Simulation summary

gas-phase reaction Al(CH3CH(CH2)CH3)Cl2 → AlHCl2 + CH3C(CH2)CH3 by PBE0-D3(BJ) (remark: the same calculation in ωB97M-V missed its lab check) → Δ_rH(298 K) 123.9 kJ/mol, entropy change on reaction at a temperature of 298 K and a pressure of 1 bar 156 J/(mol K)
gas-phase reaction In(OMe)3 + NH3 → In(NH2)(OMe)2 + MeOH by CCSD(T)//PBE0-D3(BJ) (remark: not checked against measurements) → ΔH_rxn at 298 K 8.8 kJ/mol
the gas-phase addition RuO4 + HCHO → RuO2(HCOO)(OH) by PBE0-D3(BJ)//ωB97X-D3(BJ) (remark: not checked against measurements) → Δ_rH(298 K) -276.3 kJ/mol
the gas-phase reaction NH3 + Si(OCH3)(OSiH3)3 → CH3OH + Si(NH2)(OSiH3)3, second reactant: a molecular model of a methoxy group; surface modeled: silica by r2SCAN-D4//ωB97X-D3(BJ) (remark: not checked against measurements) → Δ_rH(298 K) 50.2 kJ/mol
the gas-phase reaction RhCl(PF3)2 → RhCl(PF3) + PF3 by optB88-vdW//PBE0-D3(BJ) (remark: not checked against measurements; spin-orbit coupling is treated only roughly; a ground state's spin is unsure) → Δ_rH(298 K) 227.9 kJ/mol
gas-phase reaction AlH(CH3)I → Al(CH3)I + H by CCSD(T)//PBE0-D3(BJ) (remark: not checked against measurements) → Δ_rH(298 K) 347.4 kJ/mol
the gas-phase reaction cyclo[C(CH(CH3)2)CH2CH2C(CH3)CHCH] → cyclo[C(C(CH3)2)CH2CHC(CH3)CHCH] + H2 by PBE0-D3(BJ) (remark: not checked against measurements) → Δ_rH(298 K) 111.9 kJ/mol, entropy change on reaction at a temperature of 298 K and a pressure of 1 bar 128 J/(mol K)
gas-phase reaction SiH3Br → SiH2 + HBr by r2SCAN+rVV10//PBE0-D3(BJ) (remark: not checked against measurements) → Δ_rH(298 K) 332.2 kJ/mol
gas-phase reaction GeMe3(vinyl) → GeHMe3 + C2H2 by ωB97M-V//PBE0-D3(BJ) (remark: not checked against measurements) → ΔH_rxn at 298 K 166.7 kJ/mol, Gibbs free energy of reaction at 298 K and 1 bar 126 kJ/mol, Gibbs free energy of reaction at 500 K and 1 bar 98 kJ/mol, Gibbs free energy of reaction at 700 K and 1 bar 69 kJ/mol
the gas-phase reaction W(NEt2)6 → WH(NEt2)5 + EtN=CHMe by r2SCAN-D4//PBE0-D3(BJ) (remark: not checked against measurements) → ΔH_rxn at 298 K 95.7 kJ/mol
the gas-phase abstraction Ru(CH2CHCHCH2)(PhEt) + OH → Ru(cyclo[C(CH2CH2)CHCHCHCHCH])(CH2CHCHCH2) + H2O, PhEt: ethylbenzene by r2SCAN-D4//ωB97X-D3(BJ) (remark: the same calculation in ωB97M-V missed its lab check on transition metals' reaction enthalpies) → Δ_rH(298 K) -76.3 kJ/mol
gas-phase reaction AsEt3 + HF → AsEt2F + C2H6 by ωB97M-V//PBE0-D3(BJ) → ΔH_rxn at 298 K -55.5 kJ/mol, Gibbs free energy of reaction at 298 K and 1 bar -60 kJ/mol, Gibbs free energy of reaction at 500 K and 1 bar -64 kJ/mol, Gibbs free energy of reaction at 700 K and 1 bar -67 kJ/mol
metathesis reaction WF6 + Al(CH3)2Cl → WClF5 + Al(CH3)2F in the gas phase by CCSD(T)//ωB97X-D3(BJ) (remark: not checked against measurements) → Δ_rH(298 K) 12.2 kJ/mol
the gas-phase oxidative addition Ru(tmm)(CO)2 + CH3OH → RuH(CH3O)(tmm)(CO)2, tmm: trimethylenemethane by PW6B95-D3(BJ)//ωB97X-D3(BJ) (remark: the same calculation in ωB97M-V missed its lab check on transition metals' reaction enthalpies; a species has a lower, rearranged form) → Δ_rH(298 K) 81.2 kJ/mol
gas-phase reaction Hf(OiPr)4 + H2S → Hf(OiPr)3(SH) + iPrOH by ωB97M(2)//PBE0-D3(BJ) (remark: not checked against measurements) → ΔH_rxn at 298 K 35.4 kJ/mol
gas-phase abstraction Ir(MeCp)(chd) + H → Ir(cyclo[C(CH2)CHCHCHCH])(chd) + H2, chd: 1,3-cyclohexadiene by ωB97M-V//ωB97X-D3(BJ) (remark: this method missed its lab check on transition metals' reaction enthalpies) → Δ_rH(298 K) -41.9 kJ/mol, Gibbs free energy of reaction at 100 °C and 1 bar -48.5 kJ/mol, Gibbs free energy of reaction at 200 °C and 1 bar -50.5 kJ/mol, Gibbs free energy of reaction at 300 °C and 1 bar -52.6 kJ/mol, Gibbs free energy of reaction at 400 °C and 1 bar -54.8 kJ/mol
gas-phase protolysis Pt(acac)2 + N2H4 → Pt(NH2NH)(acac) + Hacac, Hacac: acetylacetone (enol), acac: acetylacetonate by r2SCAN-D4//ωB97X-D3(BJ) (remark: the same calculation in ωB97M-V missed its lab check on transition metals' reaction enthalpies) → Δ_rH(298 K) 68.9 kJ/mol
metathesis reaction Rh(CH2CHCH2)(CO)2 + BH3 → RhH(CO)2 + BH2CH2CHCH2 in the gas phase by PBE0-D3(BJ)//ωB97X-D3(BJ) (remark: not checked against measurements) → Δ_rH(298 K) 89.7 kJ/mol
bimolecular gas-phase abstraction step OH + SiH(CH3)3 → H2O + SiH(CH2)(CH3)2 by PW6B95-D3(BJ)//ωB97X-D3(BJ) → Δ_rH(298 K) -64.9 kJ/mol
gas-phase reaction WO2I2 + H2 → WO2HI + HI by PBE0-D3(BJ) (remark: not checked against measurements) → ΔH_rxn at 298 K 119.8 kJ/mol, reaction entropy at a temperature of 298 K and a pressure of 1 bar 37 J/(mol K)
gas-phase reaction MoOBr4 + SiH4 → Mo(O)HBr3 + SiH3Br by CCSD(T)//PBE0-D3(BJ) (remark: not checked against measurements) → ΔH_rxn at 298 K -36.4 kJ/mol
the gas-phase reaction MoOCl3 + NH3 → MoOCl2(NH2) + HCl by CCSD(T)//PBE0-D3(BJ) (remark: not checked against measurements) → ΔH_rxn at 298 K 32.3 kJ/mol
gas-phase reaction La(NHMe)3 → LaH(NHMe)2 + HN=CH2 by ωB97M-V//PBE0-D3(BJ) (remark: not checked against measurements) → ΔH_rxn at 298 K 199.3 kJ/mol, Gibbs free energy of reaction at 298 K and 1 bar 151 kJ/mol, Gibbs free energy of reaction at 500 K and 1 bar 117 kJ/mol, Gibbs free energy of reaction at 700 K and 1 bar 82 kJ/mol
gas-phase reaction RhCl(CO)2 → RhCl(CO) + CO by ωB97M(2)//PBE0-D3(BJ) (remark: not checked against measurements; spin-orbit coupling is treated only roughly) → Δ_rH(298 K) 206.9 kJ/mol